CsYbI3 in Pnma; r2SCAN+rVV10; enthalpy of formation: -1.77 eV/atom
NaLuO2 in I41/amd; DFT (r2SCAN); enthalpy of formation: -3.05 eV/atom
Sr4O(PO4)2 in I-42m; DFT (r2SCAN); enthalpy of formation: -3.05 eV/atom
cubic Li$_3$Pt in No. 221; DFT (r2SCAN); enthalpy of formation: -0.36 eV/atom
orthorhombic WOs$_4$ in No. 63; DFT (r2SCAN); enthalpy of formation: 0.00 eV/atom
LiBO2 in Cmc21; hybrid DFT (HSE06); enthalpy of formation: -2.47 eV/atom [expt.: LiBO2 (P21/c): formation enthalpy -1032.2 kJ/mol, or -2.6745 eV/atom (298.15 K)]
tetragonal Cu$_2$GaAlSe$_4$ in No. 82; r2SCANh; enthalpy of formation: -0.72 eV/atom
SrPt2ZnIn2 in P6/mmm, no spin; DFT (r2SCAN); enthalpy of formation: -0.68 eV/atom
tetragonal Ta$_{11}$W$_3$Pt$_2$Se$_2$ in No. 99; r2SCAN+rVV10; enthalpy of formation: -0.35 eV/atom
orthorhombic LuBiSe$_3$ in No. 36; vdW-DF3-opt2; enthalpy of formation: -1.04 eV/atom
monoclinic YNi$_2$Sn$_2$ in No. 11; DFT (PBE); enthalpy of formation: -0.49 eV/atom
rhombohedral Cs$_2$Cu$_3$ZrF$_{12}$ in No. 166; hybrid DFT (HSE06); enthalpy of formation: -2.72 eV/atom